DFT results

crystal	symmetry	system	theory	remark	average distance from the Ga site to its 6 nearest neighbors [angstrom]
Cu3In2GaO6	C2/m	-	r²SCAN	-	2.006
Ga$_3$BiSe$_4$Te$_2$	Cm	-	r²SCAN+rVV10	-	2.926
BiGa$_3$Se$_6$	Pm	-	r²SCAN+D3(BJ)	-	2.851
ordered Sc$_{0.25}$Ga$_{0.5}$Al$_{0.25}$N	P2/m	-	PBEsol	-	2.125
YInSc2Ga2N6	Cm	-	r²SCAN	-	2.355
GaScN2	C2/m	-	r²SCAN	-	2.173
CaGa2O4	P21/m	-	r²SCAN	-	1.992
gallium orthoniobate	C2/m	-	r²SCAN	-	1.986
ordered CuIn$_{0.5}$Ga$_{0.5}$O$_2$	C2/m	-	r²SCAN	-	2.017
Ge2BiGaTe5	Cm	-	r²SCAN	-	3.025
AgGaSe$_2$O$_8$	C2/m	-	HSE06	-	1.975
CsRbGaInO4	P2/m	-	r²SCAN	-	2.113
Ga2Ge2O7	C2/m	-	HSE06	-	2.016
gallium(III) hydride	Immm	lattice fixed to that of AlH$_3$	r²SCAN+D3(BJ)	doubtful	1.740